DFT results

When triclinic WCuO4 is calculated with r²SCAN, the elastic tensor component C24 is -21.7 GPa, the elastic tensor component C25 is -22.1 GPa, the elastic tensor component C26 is -56.3 GPa, the elastic tensor component C34 is -28.3 GPa, the elastic tensor component C35 is -47.6 GPa and the elastic tensor component C36 is -13.3 GPa.

We ran r²SCAN on Zn2ZrMg (space group #123) and found that its volume is 18 Å³ per atom.

When AlCe5 (space group #191) is calculated with r²SCAN, the Im ε_inter at ħω = 3 eV is 17 and the Im ε_inter at ħω = 5 eV is 7.3.

We ran r²SCAN on ReSc2Si2 (space group #127) and found that its Re ε_r at 633 nm wavelength is 5.2 and its imaginary permittivity ε″ at 633 nm is 16.

When Ru4NbTi3 (space group #47) is calculated with r²SCAN, the mean ε2 over 800–2500 nm (interband only, no Drude term) is 29.

When RbYPo2 (space group R-3m) is calculated with r²SCAN+rVV10, the formation energy from the elements is -1.4 eV per atom.

When TaLaN3 (space group #8) is calculated with r²SCAN shifted to the HSE06 gap, the static index of refraction (electronic only) is 2.89, the ε_∞ is 8.36, the RI at 589 nm is 3.20, the long-wavelength birefringence is 0.099, the refractive-index anisotropy at 589 nm is 0.112 and the direct-transition absorption onset at α = 1 × 10⁴ cm⁻¹ is 2.43 eV.

When ZnCu2K3F9 (space group #5) is calculated with r²SCAN+U, the formation energy from the elements is -2.6 eV per atom.

We ran r²SCAN+rVV10 on PaCuBa2S5 (space group #36) and found that its n-type DOS effective mass is 17 m_0, its N_c at 300 K is 1.8e+21 cm⁻³, its E_CB2 − E_CB1 is 0.00 eV, its effective mass (holes) is 1.4 m_0, its valence-band density-of-states effective mass is 2.4 m_0 and its effective density of states in the valence band at 300 K is 9.4e+19 cm⁻³.

We ran r²SCAN on FeTe2 (space group #12) and found that its worst-axis resistivity scaling figure of merit ρ_0 × λ is 81.8 ×10⁻¹⁶ Ω m².

We ran r²SCAN on Mn5Ti4Hf (space group #123) and found that its Re ε_r at 633 nm wavelength is 1.3 and its imaginary permittivity ε″ at 633 nm is 12.

We ran r²SCAN on In5Cu7Zr (space group #44) and found that its wavelength of the reflectance dip is 510 nm and its R_min at the reflectivity dip is 52 %.

We ran HSE06 on CoCaF4 (space group #140) and found that its max abs(m) in Co atomic spheres is 2.64 μ_B.

When Ga2Pd7Hf (space group #139) is calculated with r²SCAN, the Im ε_inter at ħω = 0.5 eV is 26, the Im ε_inter at ħω = 0.75 eV is 24, the Im ε_inter at ħω = 1 eV is 32, the Im ε_inter at ħω = 1.25 eV is 24, the Im ε_inter at ħω = 1.5 eV is 37 and the Im ε_inter at ħω = 2 eV is 30.

We ran r²SCAN on Rh3TiMg2 (space group #123) and found that its density of states at the Fermi energy is 0.33 per eV per atom.

We ran r²SCAN on BiGa3Au4La2 (space group #115) and found that its worst-axis resistivity scaling figure of merit ρ_0 × λ is 25.7 ×10⁻¹⁶ Ω m².

When ZnCuP (space group #5) is calculated with r²SCAN, the avg. Bader charge (Cu) is 0.28 e, the avg. Bader charge (Zn) is 0.68 e and the avg. Bader charge (P) is -0.96 e.

When Ta3Ag2TeS6 (space group #38) is calculated with r²SCAN, the Fermi-level DOS projected onto Ag 4d orbitals (per eV per Ag atom) is 0.033, the Fermi-level DOS projected onto Ta 5d orbitals (per eV per Ta atom) is 0.74, the Fermi-level DOS projected onto Te 5s orbitals (per eV per Te atom) is 0.045, the Fermi-level DOS projected onto Te 5p orbitals (per eV per Te atom) is 0.19 and the Fermi-level DOS projected onto S 3p orbitals (per eV per S atom) is 0.095.

We ran r²SCAN on CuSc3 (space group #63) and found that its principal component of the electric field gradient at the copper site is 5.25 ×10²¹ V/m², its quadrupole asymmetry parameter for copper is 0.15, its Cu quadrupolar coupling magnitude is 27.9 MHz and its highest ν_NQR(Cu) is 14.0 MHz.

When In2Pd2HfScLi2 (space group #115) is calculated with r²SCAN, the Hf–Pd nearest-neighbor distance is 2.79 Å, the Pd–In nearest-neighbor distance is 2.79 Å, the Li–In nearest-neighbor distance is 2.81 Å and the Li–Sc nearest-neighbor distance is 2.81 Å.

When K2AtF (space group #129) is calculated with r²SCAN+rVV10 shifted to the HSE06 gap, the direct-transition absorption onset at α = 1 × 10⁴ cm⁻¹ is 4.54 eV, the calculated excess of the optical onset over the energy gap is 0.03 eV, the direct-transition absorption onset at α = 10 × 10⁴ cm⁻¹ is 5.02 eV, the linear absorption coefficient (direct transitions, 589 nm) is 0.00 per μm and the ideal solar conversion efficiency of a 0.5 micron thick PV cell without phonon-assisted absorption is 0.0 %.

We ran r²SCAN+rVV10 on PdMgSrBa (space group #160) and found that its Mg–Pd nearest-neighbor distance is 2.65 Å, its Sr–Mg nearest-neighbor distance is 3.39 Å and its Ba–Pd nearest-neighbor distance is 3.51 Å.

When In5CoDy (space group #123) is calculated with r²SCAN, the free-carrier plasma energy without interband screening is 4.40 eV, the lowest of the three principal unscreened plasma energies is 3.50 eV, the lowest plasmon energy is 12.57 eV, the solar absorptivity of the opaque material is 39 %, the T_vis of a 10 nm film is 12 % and the spectral extent of optical hyperbolicity is 0.00 eV.

When NaVO5P (space group #62) is calculated with r²SCAN+U, the n-type DOS effective mass is 3.3 m_0, the N_c at 300 K is 1.5e+20 cm⁻³, the energy distance to the next-lowest conduction band with the same spin orientation is 0.15 eV, the effective mass (holes) is 18 m_0, the valence-band density-of-states effective mass is 16 m_0 and the effective density of states in the valence band at 300 K is 1.7e+21 cm⁻³.